{"formula": "AgLiS", "sg": "Cmcm", "xc": "PBEsol", "formation energy from the elements [eV atom⁻¹]": -0.61}
{"formula": "TaNbP2", "sg": "Pc", "case": "38% unlike-species pairs, Pc ordering", "xc": "PET-OMAD-S (machine-learned potential)", "formation energy from the elements [eV atom⁻¹]": -1.07}
{"formula": "ZnFe2Se4", "sg": "Fd-3m", "xc": "PBE", "remark": "not the ground state", "formation energy from the elements [eV atom⁻¹]": -0.29}
{"formula": "WPCl", "sg": "P-6m2", "xc": "PBE+D3(BJ)", "formation energy from the elements [eV atom⁻¹]": -0.01}
{"formula": "YInGaN3", "sg": "Imm2", "xc": "PBE", "remark": "doubtful: it includes the strain energy of another functional's geometry", "formation energy from the elements [eV atom⁻¹]": -0.57}
{"formula": "CoAgAl2", "sg": "P4/mmm", "xc": "PET-OMat-S (machine-learned potential)", "formation energy from the elements [eV atom⁻¹]": -0.33}
{"formula": "LiBiO2", "sg": "I41/amd", "xc": "MS2", "formation energy from the elements [eV atom⁻¹]": -1.35}
{"formula": "ZrSn3S8", "sg": "R-3m", "xc": "RPBE", "formation energy from the elements [eV atom⁻¹]": -0.70}